Crystal  Symmetry  Case  Method  Remark  Result
gas-phase reaction cyclo[CH2CH2CH2CHCH] → CpH + H2  -  -  optB88-vdW//PBE0-D3(BJ)  not checked against measurements  ΔH_rxn at 298 K 83.2 kJ/mol
monoclinic HfO2  P21/c  Si on Hf's site next to interstitial N, charge +2, C1 symmetry, local vibrational mode: the 3rd highest of 4, mainly a stretch of O-Si  r²SCAN  its lab check passed, but had no case like this  harmonic frequency 963 cm⁻¹; harmonic frequency with the defect's ²⁸Si replaced by ³⁰Si 954 cm⁻¹; harmonic frequency ω with an O atom 1.64 Å away from the defect's Si labeled as ¹⁸O instead of ¹⁶O 929 cm⁻¹
gaseous ZrCl2(OMe)2⁻  -  doublet, anion of: dichlorodimethoxozirconium  ωB97X-D3(BJ)  -  min. Zr-Cl distance (centre to ligand) 2.469 Å; longest Zr(center)–Cl(ligand) distance 2.493 Å; Zr–O distance (center to ligand) 1.978 Å; bond angle ∠(Cl–Zr–Cl) 148 °; θ_min(Cl–Zr–O) 89 °; largest chlorine–zirconium–oxygen bond angle 99 °
wurtzite ZnO  P63mc  Mn on Zn's site, charge +1, spin 2, about Cs symmetry, nucleus: O with 1 Mn at 1.94 Å and 3 Zn at 2.00 to 2.02 Å, 1.94 Å from the atom with the most spin  r2SCAN on HSE06 geometries  -  ¹⁷O quadrupole coupling constant -1.23 MHz; atomic spin population (Voronoi partitioning) 0.080 electrons
tungsten  Im-3m  fluorine interstitial (F_i), most stable position, F coordination: 4 W  r²SCAN  -  net Bader charge of fluorine -0.84 e; F Bader volume 6.9 Å³
NH2 on the (111) surface of rhodium precovered with 9.9 oxygen atoms per nm²  -  cell cross-section 1.01 nm^2  rev-vdW-DF2  the layer rearranges into a higher form than its reference, and a lower one may exist; the search may have missed a lower arrangement of the layer  net Bader charge of the adsorbate -0.11 e; ΔΦ (after minus before adsorption) -0.66 eV; highest harmonic wavenumber of the adsorbate 3420 cm⁻¹
an isolated pair of neutral Sb and Re atoms  -  lowest electronic state found, the interaction energy over the bare nuclei's repulsion  scalar-relativistic r2SCAN  not checked against measurements; lacks spin-orbit coupling, which matters here  V(r)/[Z₁Z₂e²/(4πε₀r)] at a separation of 1.8 Å 0.000243; V(r)/[Z₁Z₂e²/(4πε₀r)] at a separation of 2 Å 3.51e-05; V(r)/[Z₁Z₂e²/(4πε₀r)] at a separation of 2.2 Å -5.77e-05; V(r)/[Z₁Z₂e²/(4πε₀r)] at a separation of 2.4 Å -9.09e-05
α-Al2O3  R-3c  Cl on O's site next to interstitial H, charge 0, atom: Cl with 4 Al at 2.14 to 2.38 Å and 7 O at 2.64 to 2.76 Å, part of the defect  PBEsol ΔSCF on r2SCAN geometries  such values missed their lab check, which had only other elements  Cl 2p binding energy minus that of chlorine substituting for oxygen in charge state +1 -0.54 eV
isolated neutral Br–Mo atom pair  -  lowest state found, a positive value means Mo is the positive end of the dipole  scalar-relativistic r2SCAN  -  dipole moment at a separation of 1.3 Å -0.76 D; dipole moment at a separation of 1.4 Å -0.27 D; dipole moment at a separation of 1.5 Å 0.48 D; dipole moment at a separation of 1.6 Å 0.73 D; dipole moment at a separation of 1.8 Å 1.30 D; dipole moment at a separation of 2 Å 2.05 D
AlN(0001) with NH2 on three of every four top Al atoms and NH3 on the fourth, with adsorbed HF  -  intact molecule, surface coverage 1.00 nm^-2  ωB97M-V//r2SCAN+rVV10  not checked against measurements; the slab has an unscreened polarization field; at best metastable, as a reacted form is lower in r2SCAN+rVV10  E_ads (negative for stable adsorption) -0.34 eV
interstitial O at the Σ7 (321)[-111] symmetric tilt grain boundary in CsCl-type RuAl  -  1.0 solute atoms per nm²  r²SCAN  -  minimum O-Al internuclear distance 1.80 Å; minimum O-Ru internuclear distance 2.14 Å; Bader charge of the O solute -1.49 e; solute-induced expansion normal to the boundary (relative to the clean boundary) 0.07 Å
amorphous SiO2 with 4.1 OH/nm²  -  reaction O-H* + SiH3(NiPr2) → O-SiH2(NiPr2)* + H2 (SiH3(NiPr2) = (diisopropylamino)silane), simulation cell cross-section 1.45 nm²  ωB97M-V//r2SCAN+rVV10  not checked against measurements; one patch of a glass that a learned potential made; the gaseous product is hardly bound there; the slab has a lower form  E(adsorbed products) − E(separated reactants) -1.45 eV